DFT results

[binary-encounter-Bethe (BEB) theory on Hartree-Fock orbitals with an ωB97M-V threshold] gaseous SnCl3(NCO), name: trichloro(isocyanato)tin (remark: not checked against measurements): ionization rate constant Kiz for Maxwellian electrons at Te = 2 eV = 1.4e-16 m³/s, ionization rate constant Kiz for Maxwellian electrons at Te = 3 eV = 1.7e-15 m³/s, ionization rate constant Kiz for Maxwellian electrons at Te = 5 eV = 1.5e-14 m³/s, ionization rate constant Kiz for Maxwellian electrons at Te = 10 eV = 9.2e-14 m³/s
[r²SCAN on HSE06 geometries] InGaZnO₄ (indium gallium zinc oxide) (P2/m), vacancy–Sn defect pair (V_{Zn}–Sn_{Ga}), Ga and Zn ordered in rows, charge 0, spin 1/2, about C1 symmetry, nucleus: Ga with 5 O at 1.86 to 2.18 Å, 4.46 Å from the atom with the most spin (remark: this charge is never the stable one; the isotropic part lacks core polarization; in a test radical the isotropic part was over 25% off the all-electron value): Fermi contact term for ⁶⁹Ga = -9.30 MHz, ⁶⁹Ga anisotropic hyperfine parameter b (A∥ = a + 2b) = 0.33 MHz
[rev-vdW-DF2] CH₃C(CH₃)NH on Rh(111) (remark: this method missed its lab check on binding energies): G_ads (harmonic), 10 Pa, 200 °C = -0.22 eV, G_ads (harmonic), 10 Pa, 300 °C = 0.07 eV, G_ads (harmonic), 10 Pa, 400 °C = 0.35 eV
[harmonic transition-state theory on RPBE//rev-vdW-DF2] reaction CHNH* → HCN* + H* on Si-terminated ZrSi2(021) (axes c < a < b): log10 of the forward rate coefficient in s⁻¹ at 200 °C = 0.9, log10 of the forward rate coefficient in s⁻¹ at 300 °C = 3.0, log10 of the forward rate coefficient in s⁻¹ at 400 °C = 4.4, log10 of the backward rate constant in site⁻¹ s⁻¹ at 300 °C and unit coverages = 3.7
[LAK + Boltzmann transport with a constant relaxation time] Pd₁₃Ga₅ (C2/m), r2SCAN structure, axes b < c < a (remark: the same calculation in r2SCAN missed its lab check on Hall coefficients for a constant mean free path): direction-averaged ordinary low-field Hall coefficient RH at 295 K (negative for electrons) = -1.35 ×10⁻¹⁰ m³/C
[ωB97M-V/SMD//B3LYP-D4] aqueous cleavage of the Ge-N bond of Ge(OH)3-NHGeH3 (a cluster model of germanium oxynitride) by HF2⁻, 3 further explicit waters, etchant at 1 mol/L, associative path (remark: this method missed its lab check): Gibbs energy ΔG of the post-reactive complex relative to the reactants at infinite separation (25 °C) = -28.0 kJ/mol
[r²SCAN+rVV10] bare Cu(111), O atom (bonded to C, and to Cu of the surface; accepting an H bond from O) of intact adsorbed hexafluoroacetylacetone (enol), coverage 1.14 per nm²: r(O-C) = 1.31 Å, r(O_ads–Cu_surf) = 2.06 Å, hydrogen-bond distance to the H of the donor O–H group = 1.74 Å, vertical position with respect to the top non-H surface atom prior to adsorption = 2.1 Å
[PBEsol on HSE06 geometries] Si (elemental silicon), Zn–Zn defect pair (Zn_{Si}–Zn_{Si}), charge -1, spin 1/2, about C2h symmetry, nucleus: Si with 1 Zn at 2.33 Å and 3 Si at 2.33 to 2.36 Å, 4.02 Å from the atom with the most spin, mean of 2 alike (remark: probably depends on the cell's size): atomic spin population (Voronoi partitioning) = 0.004 electrons
[RPBE//r²SCAN+rVV10] a-SiO₂, surface OH number density = 4.1 per nm², etch step (*O)3SiF + HF(g) → (*O)2SiF2 + *OH (HF breaking the Si-O back bond), at a site where one Si atom starts bonded to F at 1.58, O at 1.60, O at 1.61, O at 1.63 Å, 1.45 nm² cell (remark: r2SCAN+rVV10 missed its lab check on barriers; one patch of a glass that a learned potential made; one site of one small amorphous model; the reference surface relaxed to a lower form; the surface is metastable, as it has a lower form): ΔE‡ relative to the adsorbed state = 1.27 eV, transition-state energy relative to the separated reactants = 1.16 eV, backward reaction barrier = 2.40 eV
[r²SCAN ΔSCF on r²SCAN+rVV10 geometries] F-terminated amorphous Al₂O₃ (7.2 F nm⁻²), surface Al atom (bonded to F and 2 O, and to F of the adsorbate; 1.0 Å below the adsorbate-free surface's top heavy atom) beside intact adsorbed SiF4, coverage 0.90 per nm² (remark: its lab check passed, but had no case like this; one small patch, and a learned potential made the glass; the surface is metastable, as it has a lower form; at best metastable, as a reacted form is lower; a bond of the surface opens): Al 2p3/2 BE shift from the substrate signal = 0.29 eV, initial-state term of ΔEB(Al 2p3/2) relative to the substrate line = -0.37 eV, Al 2p3/2 final-state shift vs. the substrate line = 0.66 eV
[optB86b-vdW] anti-aligned bilayer ZrSe₂ under interlayer sliding (initial stacking AbC AcB, final stacking AbC BaC), at +2% biaxial strain, sites lettered from the bottom, anions in capitals (remark: not checked against measurements; sensitive to the choice of valence shells): energy per unit area required to separate the layers = 20.63 meV Å⁻², sliding energy barrier = 13.57 meV per unit cell, sliding energy barrier per unit area = 1.064 meV Å⁻², interlayer shear strength = 242 MPa
[RPBE on r²SCAN+rVV10 geometries] zero-bias junction of w-Al₀.₆₇Sc₀.₃₃N(0001) with Ti-terminated TiN(111) on both sides, 8 cation planes thick, ordered alloy with zigzag chains of the rarer cation, rock-salt TiN strained to fit the film, abrupt single-domain model, with 1 N added for each outermost cation at its top interface, at the top electrode (remark: the same calculation in r2SCAN+rVV10 missed its lab check; the electrode is strained by up to 5.6%; an electrode reconstructed; includes any change in the interface's bonding): n-type SBH difference between polarization states (away from minus toward the electrode) = 0.07 eV